DFT results

We ran r2SCAN ΔSCF on HSE06 geometries on an Al atom (bonded to 4 O at 1.68 to 1.89 Å; 1.9 Å from the defect's centre; 0.9 Å into the amorphous Al2O3 from the interface) at an O vacancy (charge +2; 1.2 Å into the amorphous Al2O3 from the interface) in a stack of a-Al2O3/a-SiO2 stack (remark: atoms' shifts narrowly missed their lab check; one small model of the interface; includes a wider rearrangement of the stack; the frozen core made Al's shifts 12% off in test molecules) and found that its core-level Al 2p binding-energy shift (relative to the same atom without the defect) is 1.98 eV.
We ran HSE06 on r2SCAN+rVV10 geometries on HfO2 + 12.5 at.% Nd (cation basis), orthorhombic Pbca, antipolar, with 3.12% of O sites empty to balance the dopant charge (stress-free, Hf28Nd4O62 SQS supercell, one configuration) (remark: not checked against measurements; the polar phase is strongly distorted; 4f levels left out) and found that its highest filled level relative to the polar Pca21 phase's (aligned at the anions) is -0.09 eV and its lowest empty level relative to the polar Pca21 phase's (aligned at the anions) is -0.05 eV.
We ran r2SCAN meta-GGA on the bound F–vacancy pair, with the vacancy on the Al site, in cubic AuAl2 in Fm-3m (fluorine with 1 Al in its first coordination shell) (remark: it has a very soft mode at the vacancy, so its vibrations are rough) and found that its vibrational energy ħω of F in the fixed host (lowest of three modes) is 5 meV, its vibrational energy ħω of F in the fixed host (middle of three modes) is 35 meV and its vibrational energy ħω of F in the fixed host (highest of three modes) is 55 meV.
We ran HSE06-D3(BJ)//r2SCAN+rVV10 on the reaction C-H* + RuO4 → C-(RuO4·H)* on amorphous SiO2 with Si-bound CH3 groups at an areal density of 4.1 nm⁻² (supercell area of 1.45 nm²) (remark: r2SCAN+rVV10 missed its lab check on barriers; a lower, reacted state exists; may include the release of crowding strain; one patch of a glass that a learned potential made; the slab may have a lower form) and found that its activation barrier (from the adsorbed state) is 1.31 eV.
We ran r2SCAN+rVV10 on the reaction Br(g) → Br(surface) on initially clean RuAl(110) after adsorption of 8.0 Br atoms per nm² (cell area 1.00 nm²) (remark: this method missed its lab check; r2SCAN+rVV10's magnetism here may be an artefact) and found that its mean reaction energy (from zero up to this coverage) is -3.42 eV.
We ran r2SCAN+rVV10 on RuO4 adsorbed on a full inhibitor layer of N,N-dimethylaniline (bound by PhNMe2 → C8H10N* + ½ H2; 1.9 per nm²), less one molecule per cell, on clean ruthenium (0001) surface (supercell area of 1.57 nm²) and found that its shortest distance from the molecule's O to the surface's Ru is 1.95 Å, its height of the precursor's Ru above the undisturbed layer's top heavy atom is -0.5 Å and its net Bader charge of the adsorbed molecule is -1.51 e.
We ran r2SCAN+rVV10 with PBEsol's Born charges and ε∞ on BaTiO3 in its perovskite form ((110) film clamped to the lattice of SrRuO3, space group Amm2, pseudocubic axes a ≤ b, single domain at 0 K and fixed strain) (remark: this method missed its lab check; the cell is polar, so this may be a frozen ferroelectric's response) and found that its lowest principal static permittivity is 35.7, its middle principal static permittivity is 46.9 and its highest principal static permittivity is 158.
We ran B2GP-PLYP-D3(BJ)//ωB97X-D3(BJ) on gaseous SiClBrI (name: bromochloroiodosilyl radical) (remark: not checked against measurements) and found that its vertical ionization energy is 8.49 eV, its vertical electron affinity is 2.08 eV, its adiabatic electron affinity is 3.04 eV and its anion vertical detachment energy is 3.66 eV.
We ran r2SCAN+rVV10 on a free-standing (011) film of 6 cation layers cut from monoclinic (P21/c) HfO2 (bare) (remark: not checked against measurements; the k-mesh can miss a band edge) and found that its ionisation energy (mean of both faces) is 6.33 eV, its electron affinity (mean of both faces) is 1.88 eV and its theoretical band gap (counting any surface states) is 4.45 eV.
We ran HISS on an O vacancy near the interface of amorphous HfO2 on amorphous InGa3Zn2O8 (5.8 Å into the amorphous HfO2 from interface 1, total charge +1, reaction: H in the O vacancy → the vacancy + H on a nearby anion) (remark: one path at one site in one model; may include a change elsewhere in the stack; not checked against measurements) and found that its forward barrier is 2.83 eV.
We ran DFT (PBEsol) on the Cu(111)/Al8Mo3(010) heterointerface (fcc Cu, C2/m Al8Mo3) (stacking from bottom to top, 16:1 coincidence cell, strain ≤ 2.9%, close-packed rows rotated by 1° from one crystal to the next) (remark: the same calculation in r2SCAN missed its lab check; an idealized interface) and found that its work of adhesion (between the lower Cu and the upper Al8Mo3) is 3.17 J/m².
When the gas-phase ion-pair formation e⁻ + SnCl3(NHMe) → SnCl2(NHMe)⁺ + Cl⁻ + e⁻ is calculated with ωB97M-V//ωB97X-D3(BJ) (remark: not checked against measurements), the thermochemical threshold energy at 0 K is 7.83 eV.
When tetrakis(dimethylamido)hafnium adsorbed on a full inhibitor layer of ethanol (bound by EtOH → C2H5O* + ½ H2; 6.7 per nm²), less one molecule per cell, on pristine (100) surface of TiN (supercell area of 1.78 nm²) is calculated with rev-vdW-DF2//r2SCAN+rVV10 (remark: not checked against measurements), the molecular adsorption energy (negative if bound) is -0.58 eV.
When Cl on O's site in amorphous InGaZnO4 of low density (5.53 g/cm³) (at an O site originally bonded to In at 2.14 Å, In at 2.18 Å, In at 2.25 Å, In at 2.26 Å) is calculated with DD-PBE0 (remark: a learned potential made the glass; not checked against measurements; one site in one model; the ion has left its site, so it's more like an interstitial near a neutral vacancy), the transition level below conduction band (+1/-1) is 0.01 eV.
When a near-interface N dangling bond back-bonded to three Ga atoms in Al2O3/GaN(0001) (d = 1.3 Å into GaN, interface 2: N-polar GaN(000-1)/Al2O3) is calculated with HSE06 hybrid DFT (remark: one site in one model; this method failed its lab check on Si and SiC), the transition level above valence band of GaN (0/-1) is 1.35 eV, the transition level below conduction band of GaN (0/-1) is 1.86 eV, the transition level above valence band of amorphous Al2O3 (0/-1) is 2.80 eV and the transition level below conduction band of amorphous Al2O3 (0/-1) is 2.63 eV.
When tricarbonyl(trimethylenemethane)ruthenium adsorbed on a full inhibitor layer of methanesulfonic acid (bound by MeSO3H + NH2* → CH3SO3* + NH3; 3.4 per nm²) on a-Si3N4 surface bearing 4.3 NH2 groups and 4.3 NH groups per nm² (10 Pa gas pressure, 1.16 nm² cell) is calculated with transition-state theory on rev-vdW-DF2//r2SCAN+rVV10 (remark: not checked against measurements; one patch of a glass that a learned potential made; the slab has a lower form; with estimated vibrations), the log10 of the equilibrium fractional coverage by the intact molecule, ignoring reactions (250 °C) is -9.2.
When the CHF2 + F⁻ channel of DEA to gaseous CHF3 is calculated with B2GP-PLYP-D3(BJ)//ωB97X-D3(BJ) (remark: not checked against measurements), the thermochemical threshold energy at 0 K is 1.96 eV.
When SnNb3S6 in P63/mcm (r2SCAN structure) is calculated with r2SCAN meta-GGA, the product ρλ of resistivity and mean free path (constant mean free path, along a) is 25.7 ×10⁻¹⁶ Ω m², the product ρλ of resistivity and mean free path (constant mean free path, along c) is 571 ×10⁻¹⁶ Ω m² and the product ρλ of resistivity and mean free path (constant mean free path, from the conductivity's mean over directions) is 37.7 ×10⁻¹⁶ Ω m².
We ran r2SCAN ΔSCF on an In atom (with a share of the trapped electrons; neighbours O at 2.20, 2.20, 2.25 and 2.46 Å; nearest metal Zn at 2.85 Å; 3.07 Å from the defect) at interstitial H (charge -1; as a hydroxyl; nearest metals Zn at 2.3 Å, Zn at 2.4 Å, Zn at 2.4 Å, Zn at 2.5 Å and In at 2.8 Å) in amorphous In-Zn-O with In:Zn = 1:5 (remark: not checked against measurements; a learned potential made the glass; it may ionize in a larger cell; metals trap two of the electrons, and in HSE06 such forms are almost never as stable as charge +1; without the cell's charged background, about 0.2 eV higher per unit of positive charge) and found that its core-level In 3d binding-energy shift (relative to its element's mean in the defect-free film) is -0.44 eV.
We ran HSE06 hybrid DFT on interstitial fluorine (F_{i}) in wurtzite ZnO (q = -1) and found that its distance from F to Zn (the 4th to 6th nearest Zn) is 2.53 Å and its stretching force constant between F and Zn (the 4th to 6th nearest Zn) is -0.3 eV/Å².
When the aqueous conversion of [Mg(NH3)(OH)(H2O)4]⁺ (octahedral, singlet) to [Mg(NH3)(OH)(H2O)3]⁺ (trigonal bipyramidal, singlet) (balanced by liquid water) is calculated with PBE0-D3(BJ)/SMD//B3LYP-D4 with no outer waters (remark: not checked against measurements), the standard Gibbs energy change at 25 °C is 6.1 kJ/mol.
When Ce-alloyed polar Pca2₁ ZrO2 with Ce on 6.25% of cation sites ((001) film, εxx = εyy = -1%, single SQS cell (Zr30Ce2O64)) is calculated with r2SCAN+rVV10, the density is 6.182 g/cm³ and the effective polar phonon frequency is 306 cm-1.
We ran r2SCAN+rVV10 on Ge substituting for Mo in free-standing monolayer 2H-MoSe2 (remark: such values missed their lab check) and found that its transition level above valence band (+1/0) is 0.05 eV, its transition level below conduction band (+1/0) is 1.52 eV, its transition level relative to the vacuum level (+1/0) is -5.53 eV, its transition level above valence band (0/-1) is 0.86 eV, its transition level below conduction band (0/-1) is 0.71 eV and its transition level relative to the vacuum level (0/-1) is -4.72 eV.
When a free pair of neutral rhodium and thallium atoms (head-on approach along the lowest potential curve found, at the stated c.m. energy) is calculated with scalar-relativistic LDA (remark: not checked against measurements), the distance of closest approach (at 300 eV) is 0.994 Å, the distance of closest approach (at 1000 eV) is 0.748 Å and the distance of closest approach (at 3000 eV) is 0.550 Å.